Simulation summary

* Ta2N in P-31m, Sc substituting for Ta, 1 in 18: r2SCAN+rVV10 DOS within ~0.4 eV of EF 0.285 states/eV per atom
* tetragonal Bi₂ClO₄Sm in P4/mmm, Ge substituting for Bi, substitution level 1/8: PBEsol DOS within ~0.4 eV of EF 0.693 states/eV per atom, spin polarisation in the vicinity of the Fermi level 95.65 %, total spin magnetic moment of the cell 19 μB, largest single-site spin moment (m_max) 4.923 μB
* hexagonal C₂GaInNb₄ in P6̄m2, neutral Nb self-interstitial, periodic cell with 32 atoms: PBEsol DOS within ~0.4 eV of EF 0.409 states/eV per atom
* rhombohedral Ca₂Si₂SrZn₂ in R3̄m, neutral Ca self-interstitial, periodic cell with 28 atoms: r2SCAN DOS within ~0.4 eV of EF 0.399 states/eV per atom